At the HSE06@PBE level, wurtzite AlSb [P63mc] (-1.5% biaxial strain in the (0001) plane) shows a calculated bandgap of 1.55 eV. In the lab, unstrained AlSb (phase not stated) shows a band gap of 1.65 eV (77 K, indirect). According to DFT-r2SCAN, Mg2CdO3 [Immm] has a calculated bandgap of 2.39 eV.